First-principles data

DD-PBE0 predicts that interstitial F in amorphous InGaZnO4 (cooled at 270 K/ps) (Fermi level at the conduction band minimum, against ½F2) (remark: a learned potential made the glass; not checked against measurements) has a standard deviation over sites of the formation energy (charge -1) of 0.27 eV.

HSE06 (relaxed in HSE06) gives Cl interstitial in amorphous In-Zn-O (In:Zn = 2:1) (Fermi level at the conduction band minimum, against ½Cl2) (remark: a learned potential made the glass; not checked against measurements) a standard deviation over sites of the formation energy (charge -1) of 0.35 eV.

hybrid DFT (HSE06) gives nitrogen substituting for oxygen in amorphous indium gallium zinc oxide (In:Ga:Zn = 3:1:2) (Fermi level at the conduction band minimum, against ½N2 and ½O2) (remark: a learned potential made the glass; not checked against measurements, and a related check on crystals missed) a standard deviation over sites of the formation energy (charge +1) of 0.48 eV and a standard deviation over sites of the formation energy (charge -1) of 0.47 eV.

DFT (r2SCAN) gives F interstitial in amorphous In-Zn-O (In:Zn = 1:3) (Fermi level at the conduction band minimum, against ½F2) (remark: a learned potential made the glass; not checked against measurements) a standard deviation over sites of the formation energy (charge -1) of 0.20 eV.

hybrid DFT (HSE06) predicts that hydrogen interstitial (H_i) in a-In-Ga-Zn-O with In:Ga:Zn = 5:1:6 (Fermi level at the conduction band minimum, against ½H2) (remark: a learned potential made the glass; not checked against measurements) has a standard deviation over sites of the formation energy (charge +1) of 0.18 eV and a standard deviation over sites of the formation energy (charge -1, counting only the hydride at -1) of 0.29 eV.

HISS gives an O vacancy occupied by a single H atom in amorphous In-Ga-Zn-O (In:Ga:Zn = 4:1:1) (Fermi level at the conduction band minimum, against ½O2 and ½H2) (remark: a learned potential made the glass; not checked against measurements; some of its traps are shallow in r2SCAN, and may ionise in a larger cell) a standard deviation over sites of the formation energy (charge -1) of 0.56 eV.

hybrid DFT (HSE06) gives an O vacancy in amorphous In-Ga-Zn oxide (In:Ga:Zn = 1:1:2) (Fermi level at the conduction band minimum, against ½O2) (remark: a learned potential made the glass; not checked against measurements; some of its traps are shallow in r2SCAN, and may ionise in a larger cell) a standard deviation over sites of the formation energy (charge 0) of 0.41 eV.

DFT (r2SCAN) predicts that Cl interstitial in amorphous In-Zn-O (In:Zn = 1:5) (Fermi level at the conduction band minimum, against ½Cl2) (remark: a learned potential made the glass; not checked against measurements) has a standard deviation over sites of the formation energy (charge -1) of 0.35 eV.

hybrid DFT (HSE06) gives oxygen interstitial (O_i) in a-In-Ga-Zn-O with In:Ga:Zn = 3:1:1 (Fermi level at the conduction band minimum, against ½O2) (remark: a learned potential made the glass; not checked against measurements, and a related check on crystals missed) a standard deviation over sites of the formation energy (charge 0) of 0.21 eV and a standard deviation over sites of the formation energy (charge -2) of 0.41 eV.